AlHf2N MAX phase was studied in the bands' velocities (r2SCAN, with PBEsol's spin-orbit correction), where its unscreened plasma frequency (r2SCAN, spin-orbit corrected where applicable) equals 4.26 eV.
CdOs2Sc2Zr (P4/mmm) was studied in the bands' velocities (r2SCAN, with PBEsol's spin-orbit correction), where its unscreened plasma frequency (r2SCAN, spin-orbit corrected where applicable) equals 3.74 eV.
Within the bands' velocities (r2SCAN, with PBEsol's spin-orbit correction), La2Pd6Sb (R-3m) (spin-orbit: if heavy) is found to have an unscreened plasma frequency (r2SCAN, spin-orbit corrected where applicable) of 3.31 eV.
Pb2Rh (I4/mcm) was studied in the bands' velocities (r2SCAN, with PBEsol's spin-orbit correction), where its unscreened plasma frequency (r2SCAN, spin-orbit corrected where applicable) equals 3.70 eV.
Hf3Ru2 (I4/mmm) (spin-orbit: if heavy) was studied in the bands' velocities (r2SCAN, with PBEsol's spin-orbit correction), where its unscreened plasma frequency (r2SCAN, spin-orbit corrected where applicable) equals 3.54 eV.
C4Ta2Ti3 (P-3m1) (spin-orbit: if heavy) was studied in the bands' velocities (r2SCAN, with PBEsol's spin-orbit correction), where its unscreened plasma frequency (r2SCAN, spin-orbit corrected where applicable) equals 3.60 eV.
Within the bands' velocities (r2SCAN, with PBEsol's spin-orbit correction), GeSiTa (P3212) is found to have an unscreened plasma frequency (r2SCAN, spin-orbit corrected where applicable) of 3.61 eV.
NSn3Zr5 (P63/mcm) was studied in the bands' velocities (r2SCAN, with PBEsol's spin-orbit correction), where its unscreened plasma frequency (r2SCAN, spin-orbit corrected where applicable) equals 2.44 eV.
Within the bands' velocities (r2SCAN, with PBEsol's spin-orbit correction), In2SnSrZn (I4mm) is found to have an unscreened plasma frequency (r2SCAN, spin-orbit corrected where applicable) of 3.71 eV.
Sc3Se2Te2 (C2/m) was studied in the bands' velocities (r2SCAN, with PBEsol's spin-orbit correction), where its unscreened plasma frequency (r2SCAN, spin-orbit corrected where applicable) equals 2.80 eV.
BaPb6Sn2 (P4/mmm) was studied in the bands' velocities (r2SCAN, with PBEsol's spin-orbit correction), where its unscreened plasma frequency (r2SCAN, spin-orbit corrected where applicable) equals 3.73 eV.
Within the bands' velocities (r2SCAN, with PBEsol's spin-orbit correction), Au3Li (Pm-3m) is found to have an unscreened plasma frequency (r2SCAN, spin-orbit corrected where applicable) of 5.89 eV.
Ca4MgPb3 (I4/mcm) was studied in the bands' velocities (r2SCAN, with PBEsol's spin-orbit correction), where its unscreened plasma frequency (r2SCAN, spin-orbit corrected where applicable) equals 1.91 eV.
Within the bands' velocities (r2SCAN, with PBEsol's spin-orbit correction), In3Ir2Ti3 (P-62m) is found to have an unscreened plasma frequency (r2SCAN, spin-orbit corrected where applicable) of 2.04 eV.
Within the bands' velocities (r2SCAN, with PBEsol's spin-orbit correction), GeSbTe3 (R3m) is found to have an unscreened plasma frequency (r2SCAN, spin-orbit corrected where applicable) of 3.49 eV.
HgPd3Sr4 (Pmm2) was studied in the bands' velocities (r2SCAN, with PBEsol's spin-orbit correction), where its unscreened plasma frequency (r2SCAN, spin-orbit corrected where applicable) equals 2.97 eV.
Within the bands' velocities (r2SCAN, with PBEsol's spin-orbit correction), HfN4Sc4 (I4/m) is found to have an unscreened plasma frequency (r2SCAN, spin-orbit corrected where applicable) of 3.37 eV.
Within the bands' velocities (r2SCAN, with PBEsol's spin-orbit correction), As2TeY3 (I4/mmm) is found to have an unscreened plasma frequency (r2SCAN, spin-orbit corrected where applicable) of 4.11 eV.
Within the bands' velocities (r2SCAN, with PBEsol's spin-orbit correction), Ir2NiTi (Cmmm) (spin-orbit: if heavy) is found to have an unscreened plasma frequency (r2SCAN, spin-orbit corrected where applicable) of 3.63 eV.
Within the bands' velocities (r2SCAN, with PBEsol's spin-orbit correction), ordered TiSn1.5Si0.5 (Pmma) is found to have an unscreened plasma frequency (r2SCAN, spin-orbit corrected where applicable) of 2.37 eV.
Within the bands' velocities (r2SCAN, with PBEsol's spin-orbit correction), Ni5SnAs2 (Immm) is found to have an unscreened plasma frequency (r2SCAN, spin-orbit corrected where applicable) of 4.07 eV.
L12 LuPd3 was studied in the bands' velocities (r2SCAN, with PBEsol's spin-orbit correction), where its unscreened plasma frequency (r2SCAN, spin-orbit corrected where applicable) equals 4.81 eV.
Within the bands' velocities (r2SCAN, with PBEsol's spin-orbit correction), N3SnY4 (P63/mmc) is found to have an unscreened plasma frequency (r2SCAN, spin-orbit corrected where applicable) of 3.30 eV.
Within the bands' velocities (r2SCAN, with PBEsol's spin-orbit correction), AgSb3 (R-3m) is found to have an unscreened plasma frequency (r2SCAN, spin-orbit corrected where applicable) of 7.36 eV.